DFT results

At the hybrid DFT (HSE06) level, interstitial-type H defect near the boundary of non-crystalline La2O3 on non-crystalline SiO2 (4.0 Å from interface 1 in a-La2O3, bonded to 1 O for q = +2 and to 2 La for q = -1) (remark: one site in one model; its depth differs with its charge; this method missed its lab check; includes rebonding) shows a ΔQ between the relaxed geometries of charge states +1 and -1 of 10.3 amu^½ Å. According to r2SCAN on r2SCAN+rVV10 geometries, a surface Si atom (bonded to 4 N; 0.2 Å below the adsorbate-free surface's top heavy atom) beside reacted SF6 (split into F2S (on N) and 4 × F (on Si)) on bare (0001) β-Si3N4 (adsorbed at a surface density of 0.67 × 10¹⁴ per cm²) (remark: the surface is metastable, as it has a lower form; other products may be lower) has an atoms-in-molecules (AIM) charge on Si in the ground state of 3.09 e and an atoms-in-molecules (AIM) charge on Si with the core vacancy present and its charge counted of 3.09 e. At the DFT-PBEsol level, random substitution of titanium by rhenium in TiSi2 (Fddd, orthorhombic) (c = 2.9/100 per lattice site, or 9% relative to Ti sites only) shows a typical d_NN(Re–Re) of 4.42 angstrom, a typical distance d(Re–Ti) to the closest Ti atom of 3.16 angstrom, a typical distance d(Re–Si) to the closest Si atom of 2.53 angstrom, a typical d_NN(Ti–Ti) of 3.16 angstrom, a typical distance d(Ti–Si) to the closest Si atom of 2.52 angstrom and a typical d_NN(Si–Si) of 2.50 angstrom. At the DFT (r2SCAN) level, a C dangling bond with three Si neighbors and an added F atom near the polar 4H-SiC/SiO2 interface in model 3 (depth 0.9 Å in the 4H-SiC, SiO2 on C-face (000-1), interface 2) (remark: one site in one model; the site was built around H, so may be tight; a lower structure may be missing; not checked against measurements) shows a F binding energy at fixed charge state q = 0 (free-atom reference, positive = bound) of 3.65 eV, a binding energy with respect to free atomic fluorine (positive when bound) for E_F at the valence band edge of 4H-SiC of 3.65 eV, a F binding energy E_b (free-atom reference, positive if bound, E_F at 4H-SiC midgap) of 3.65 eV and an E_bind(F) (isolated-atom reference, exothermic positive, E_F = E_CBM of 4H-SiC) of 2.45 eV. At the r2SCAN with HSE06 band edges level, the Mo interstitial (Mo_i) in ordered Ga0.75Al0.25P (P-43m, cubic) (ordered alloy) (remark: a lower state may be missing; less sure for a partly filled d or f shell) shows a charge-state transition level (+2/+1) referenced to the VBM of 0.47 eV, a charge-state transition level (+2/+1) under the CBM of 1.81 eV, a charge-state transition level (+1/0) referenced to the VBM of 1.04 eV and a donor ionization energy (+1/0) of 1.25 eV. According to r2SCAN+rVV10, tetragonal (P42/nmc) Hf0.5Zr0.5O2 with Y on 6.25% of the cation sites and P on 6.25% of the cation sites (stress-free, one quasi-random Hf14Zr14Y2P2O64 cell) (remark: the tetragonal cell is distorted, and is tetragonal only on average) has an effective coordination number of yttrium of 7.3, an average bond length of Y of 2.304 angstrom, an effective coordination number of hafnium of 6.3, an average bond length of Hf of 2.119 angstrom, an effective coordination number of zirconium of 6.4 and an average bond length of Zr of 2.137 angstrom. According to DFT (r2SCAN), the Fe-vacancy pair (Fe_Ga–V_N) in hexagonal GaN (N↑ − N↓ equivalent to 4 μB at q = 0 and 3 μB at q = -1) has a mass-weighted atomic displacement between the relaxed 0 and -1 charge states of 2.79 amu^½ Å and a maximum ionic displacement between the 0 and -1 charge states of 0.29 angstrom. At the HSE06-D3(BJ)//r2SCAN+rVV10 level, the reaction Ga-O-H* + TiCl4 → Ga-O-TiCl3* + HCl (next cycle's ligand exchange; following O-H* + GaMe3 → O-GaMe2* + CH4 and then O-GaMe2* + H2O → O-GaMe(OH)* + CH4 and then O-GaMe(OH)* + H2O → O-Ga(OH)2* + CH4; the grafted Ga is bonded to one O and one OH of the surface) on OH-terminated α-cristobalite SiO2(101) with 4.9 OH nm⁻² as single silanols (simulation cell of area 1.63 nm²) (remark: not checked against measurements; the starting surface has a lower form) shows an energy change on reactant adsorption (adsorbed minus separated) of -1.17 eV, a net energy change from isolated reactants to isolated products of -0.49 eV, a reaction energy from separated reactants to separated products at the most favorable site found of -0.63 eV, a reaction energy from isolated reactants to adsorbed products (before desorption) of -0.81 eV and a ΔE_des (gaseous product) of 0.33 eV. At the rev-vdW-DF2 level, the reaction Ru(EtCp)2* → Ru(EtCp)* + (EtCp)* on Al-terminated RuAl(100) precovered with 13.6 H per nm² (A = 1.61 nm²) (remark: this method missed its lab check on clean surfaces' barriers; any barrier to entering the layer is left out; DFT didn't follow the whole path) shows an energy of the activated complex relative to the reactant in the gas phase of -0.23 eV. At the hybrid DFT (HSE06) level, an O vacancy plus added NH near the interface between amorphous HfO2 and the amorphous InGaZn4O7 beneath it (0.6 Å from interface 1 on the amorphous InGaZn4O7 side) (remark: one site in one model; a nearby site is lower; a lower state of another sort isn't counted; includes a wider rearrangement of the stack; a lower structure may be missing; the passivant doesn't stay bonded at the defect; an unsure charge correction; its depth differs with its charge; not checked against measurements) shows a reaction energy of passivation referenced to N2 and H2 molecules (exothermic < 0), Fermi level at amorphous InGaZn4O7 mid-gap of -1.98 eV and a passivation reaction energy (negative if exothermic) from NH3, releasing H2, Fermi level at mid-gap of amorphous InGaZn4O7 of -0.87 eV. According to harmonic transition-state theory on optB88-vdW//rev-vdW-DF2, the reaction Al(C2H5)3Cl* → Al(C2H5)2Cl* + C2H5* on Al-terminated D023-ZrAl3(110) (remark: the same calculation in rev-vdW-DF2 missed its lab check on barriers) has a log10 k_f(200 °C) in s⁻¹ of 8.0, a log10 k_f(300 °C) in s⁻¹ of 8.9, a log10 k_f(400 °C) in s⁻¹ of 9.5 and a log10 of the site-normalized backward rate constant in s⁻¹ at unit coverages, 300 °C of 4.3. According to DFT (r2SCAN), Si diffusion along the Σ19 (116)[1-10] symmetric tilt grain boundary in bcc W (remark: this method missed its lab check) has a segregation energy from the energetically most favorable site in bulk tungsten (negative if exothermic) of -2.26 eV. According to HSE06 on r2SCAN geometries, a Ga atom (bonded to 4 O; 3.43 Å from the defect) at an O vacancy (charge 0; the missing O was bonded to 1 In, 2 Ga and 1 Zn; nearest metals In at 1.6 Å, Ga at 1.7 Å, Ga at 2.3 Å, Zn at 2.8 Å and Ga at 3.4 Å) in In-Ga-Zn oxide (amorphous, 2:3:1 metal atomic ratio) (remark: such values missed their lab check; a learned potential made the glass) has a C_Q (e²qQ/h) of ⁷¹Ga of 18.0 MHz. According to PBEsol ΔSCF on r2SCAN+rVV10 geometries, a Mo atom (bonded to 5 Cl, and to O of the surface) of intact adsorbed MoCl5 on amorphous Al2O3 bearing 7.2 OH groups per square nanometer (adsorbed at a surface density of 0.90 × 10¹⁴ per cm²) (remark: its lab check passed, but had no case like this; one small patch, and a learned potential made the glass; the surface is metastable, as it has a lower form; its calibration, in a metal, may not carry over; less sure, as electrons probably drifted into a level that the hole pulls down; about the mean of a spin-split line; less sure for a transition metal in a compound) has a Mo 3d5/2 binding energy (referenced to the vacuum level of the adsorbate-free surface, calibrated to one measured line) of 236.56 eV. According to DFT (r2SCAN), an O atom (bonded to 1 In, 1 Ga and 2 Zn; 2.99 Å from the defect) at an O vacancy (charge 0; the missing O was bonded to 1 Ga and 2 Zn; nearest metals Zn at 1.3 Å, Ga at 1.6 Å, Ga at 2.8 Å, Zn at 2.9 Å and Zn at 3.4 Å) in In-Ga-Zn oxide (amorphous, 1:3:6 metal atomic ratio) (remark: not checked against measurements; a learned potential made the glass; with the core hole its sign may differ) has an O 1s binding energy shift without final-state effects, relative to the O average in the defect-free film of 0.19 eV and an initial-state O 1s core-level shift (CLS) from the same atom's binding energy in the pristine structure of 0.07 eV. At the r2SCAN+rVV10 level, one He atom in amorphous MgSiO3 (at one cell's bottleneck, in a ring of 2 Mg, 3 Si and 5 O atoms, centred 1.75 Å from the nearest atom of the undisturbed glass, closest contact He to O 2.10 Å) (remark: not checked against measurements; a learned potential made the glass) shows an overall permeation barrier along the optimal minimum-energy path (MEP) through the glass, referenced to the isolated gas species of 1.10 eV, a diffusion barrier (highest point on the lowest-barrier path through the glass, relative to the lowest-energy site) of 1.01 eV and a ΔE_ZPE for the barrier to permeation of 0.08 eV. At the HSE06 ΔSCF on r2SCAN+rVV10 geometries level, an N atom (in a molecule with no bond to the surface; bonded to 2 C and Ta; N-C 1.44 to 1.45 Å, N-Ta 2.04 Å; one of 4 alike) of intact adsorbed Ta(NMe2)5 on silicon (100) surface in the 2×1 reconstruction with one hydrogen atom bonded to each dimer atom (adsorbed at a surface density of 0.85 × 10¹⁴ per cm²) (remark: its lab check passed, but had no case like this) shows a N 1s binding energy (referenced to the vacuum level of the adsorbate-free surface, calibrated to one measured line) of 401.96 eV. At the LAK on r2SCAN geometries level, an O atom (bonded to 1 In and 2 Ga; 2.76 Å from the defect) at an O vacancy (charge 0; the missing O was bonded to 3 Ga; nearest metals Ga at 1.4 Å, Ga at 1.7 Å, Ga at 2.8 Å, Ga at 3.1 Å and Ga at 3.3 Å) in indium gallium oxide (amorphous, 1 In per 5 Ga) (remark: such values missed their lab check; a learned potential made the glass; includes a lasting rearrangement of the glass) shows a ¹⁷O quadrupole coupling constant (C_Q) of 5.79 MHz. According to PW6B95-D3(BJ)//ωB97X-D3(BJ), the homogeneous gas-phase ligand metathesis Ir(CH2CHCH2)(CO)3 + SiH3N(CH3)2 → Ir(N(CH3)2)(CO)3 + SiH3CH2CHCH2 (remark: not checked against measurements) has an enthalpy change of the reaction at 298 K of 79.8 kJ mol⁻¹. At the harmonic transition-state theory on RPBE//rev-vdW-DF2 level, the elementary step Ir(hfac)(CO)2* → Ir(CF3C(O)CC(CF3)O)(CO)2* + H* on CO-precovered Ir(211) (7.7 CO/nm²) (1.82 nm² cell, hfac: hexafluoroacetylacetonate) (remark: it may split as it lands; may be too fast, as any rise to the separated fragments isn't counted; the reactant is unbound in this method, so this means little) shows a log10 k_f(200 °C) in s⁻¹ of -6.0, a log10 k_f(300 °C) in s⁻¹ of -2.7 and a log10 k_f(400 °C) in s⁻¹ of -0.3. At the rev-vdW-DF2 level, HCOOH* → HCOO* + H* on Rh(211) precovered with 2.8 CH2CHCH2/nm² (A = 1.07 nm²) shows an oxygen-hydrogen distance in the activated complex (bond being broken) of 1.44 angstrom, an imaginary frequency of the transition state (magnitude, rigid slab) of 632 cm^-1, a Q_ads^TS (Bader, net) of -0.36 e and an E_ZPE(TS) − E_ZPE(IS) of -0.19 eV. At the ωB97M-V/SMD//B3LYP-D4 level, the first transition state in the aqueous cleavage of the Si-N bond of Si(SiH3)2(NH2)-NHSiH3 (a cluster model of silicon-rich nitride) by HF2⁻ (3 further explicit waters, etchant at 1 mol/L, associative path; at this point: Si-F forms) shows a Wiberg bond order between the central Si and the leaving N of 0.88, a net atomic charge of the silicon centre from intrinsic atomic orbitals of 0.95 e, an IAO charge on the leaving N of -1.14 e and a WBI of the forming Si–F bond of 0.14. At the r2SCAN+rVV10 level, a wurtzite-phase Zn0.67Mg0.33O (0001) layer between two grounded C-terminated TiC (111) contacts (single-domain film of 8 cation layers, zigzag-chain ordering of the minority cation, NaCl-type TiC coherently strained to the film) (remark: this method missed its lab check; the electrode is strained by up to 6.1%; an electrode reconstructed; an interface reacted; includes any change in the interface's bonding) shows a change in the interfacial barrier E_C − E_F on ferroelectric switching (P away from minus toward the electrode) of 1.18 eV and an effective screening length λ of 0.068 angstrom. At the hybrid DFT (HSE06) level, Fe at the Hf position (Fe_Hf) in zircon-type HfSiO4 (charge 0, spin 3, about C1 symmetry, nucleus: O with 1 Si at 1.64 Å, 1 Fe at 2.11 Å and 1 Hf at 2.24 Å, 2.11 Å from the atom with the most spin) (remark: the ground state is unsure) shows a ¹⁷O Fermi contact term of -11.4 MHz, an anisotropic ¹⁷O hyperfine coupling constant b (A∥ = a + 2b) of -1.36 MHz, a quadrupolar coupling constant χ of oxygen-17 of 4.07 MHz, an EFG asymmetry parameter η of 0.67, a site spin magnetisation (Voronoi-cell integration) of 0.090 electrons and a s contribution to the site's PAW-sphere spin magnetisation of 0.008 electrons. According to DFT-PBEsol, perovskite PbTiO3 ((111) film at 0% biaxial strain, space group Cm, pseudocubic axes a ≤ b ≤ c) (remark: the same calculation in r2SCAN+rVV10 missed its lab check; the cell is polar, so this may be a frozen ferroelectric's response; r2SCAN+rVV10 missed a lab check of how strain shifts anatase's soft mode) has a soft-mode wavenumber along a of 53 cm^-1, a soft-mode frequency along the b axis of 53 cm^-1, a wavenumber of the soft transverse optical phonon polarised along c of 136 cm^-1, a proportion of the ionic dielectric response along a arising from the soft phonon of 0.52, a fractional soft-mode contribution to ε_ion along b of 0.52 and a soft-mode fraction of the ionic dielectric constant along c of 0.56. At the ωB97X-D3(BJ) level, the homogeneous gas-phase protolytic reaction between SiH3Br and H2 producing SiH4 and HBr shows a reaction entropy ΔS_r (298 K, 1 bar) of 10.3 J/(mol K) and a ΔZPE of reaction of 4.0 kJ mol⁻¹. At the ωB97X-D3(BJ) level, the pre-reaction complex of the gas-phase ligand exchange PtF6 + SiH2Cl2 → PtClF5 + SiH2ClF (spin multiplicity 3) shows a r_Pt–F (bond cleaved in the reaction) of 2.09 angstrom, a Mayer bond index of the Pt-F bond that the reaction cleaves of 0.29, a r_Si–Cl (bond cleaved in the reaction) of 2.07 angstrom, a Mayer bond index of the Si-Cl bond that the reaction cleaves of 1.05, a Pt–Cl separation for the bond created by the reaction of 4.89 angstrom and a Mayer bond order for the platinum–chlorine bond established in the course of the reaction of 0.00. At the DFT (LDA) level, single-layer GeS with the SnS-type structure (at -2% strain along the armchair axis with the other axis held, in a form that is relaxed from a start with the two planes slid opposite ways, and the metals close together between the chalcogens, on the polar form's lattice) (remark: not checked against measurements; the gap closes, so it's sensitive to the k-mesh) shows a total-energy difference E − E(polar) of 175.16 meV per 4-atom cell. At the hybrid DFT (HSE06) level, Cl_i in amorphous In2O3 (E_F = E_CBM, μ = ½E(Cl2)) (remark: a learned potential made the glass; not checked against measurements) shows a std. dev. of formation energy over sites, q = -1 of 0.37 eV. According to HSE06 ΔSCF on r2SCAN+rVV10 geometries, a surface O atom (bonded to H and Ta, and to Zr of the adsorbate; donating an H bond to O; 1.1 Å below the adsorbate-free surface's top heavy atom) beside the adsorbed product of the step O-Zr(NMe2)3* + H2O → O-Zr(NMe2)2(OH)* + HNMe2 (earlier: Zr(NMe2)4 binds at O-H and loses NMe2 as HNMe2) on amorphous Ta2O5 with 4.7 OH per nm² (coverage 0.79 per nm²) (remark: its lab check passed, but had no case like this; one small patch, and a learned potential made the glass; the surface is metastable, as it has a lower form; one NMe2 had taken a further hydrogen beforehand, which the equation doesn't show; the product may have lower forms) has an O 1s binding energy (referenced to the vacuum level of the adsorbate-free surface, calibrated to one measured line) of 536.40 eV and an O 1s core-level shift with respect to the substrate line of 1.08 eV. At the PBEsol + non-self-consistent spin-orbit coupling on rescaled r2SCAN geometries level, an isolated 1.14 nm thick (001) slab of TaP (I4_1md, tetragonal) (8 atomic planes, different top and bottom terminations (top: Ta), ordered array of 9 O adatoms per nm² on the upper surface, at 300 K, current flow in the poorer-conducting in-plane ⟨100⟩ direction) (remark: not checked against measurements) shows a conductance per unit width in the ballistic limit of 4.31 G₀/nm, a specific ballistic conductance G_b/A of 0.295 ×10¹⁵ S/m², a ballistic conductance per unit area relative to bulk of 8.25 and a ratio of electrical conductivity to that of the bulk for a common constant relaxation time of 9.40. At the DFT (r2SCAN) level, threefold-coordinated Si atom bonded to two Si and one O, close to the SiO2/Si(001) interface (1.2 Å into the Si from interface 1, total charge 0, reaction: Si-H + HCl → Si-Cl + H2) (remark: one path at one site in one model; the reactants have a lower arrangement; not checked against measurements) shows an activation energy of the forward reaction of 0.87 eV and a ΔE = E_final − E_initial of -1.39 eV.